First-principles data

- aqueous Si(OH)3-SiH2CH3, before any attack on the bond shown by the dash: ωB97M-V/SMD//B3LYP-D4 Wiberg bond index of the Si–Si bond to the leaving group 0.89, net atomic charge of the silicon centre from intrinsic atomic orbitals 1.54 e, net atomic charge of the leaving Si from IAO population analysis 0.54 e, E_HOMO -9.829 eV, energy of the lowest unoccupied molecular orbital (which may be diffuse) 0.743 eV